* solid Mg2(thd)2(dmamp)2, molecular solid crystallizing in P-1, primitive cell containing 1 formula unit: rev-vdW-DF2 lowest non-acoustic phonon frequency at the Gamma point 25 cm^-1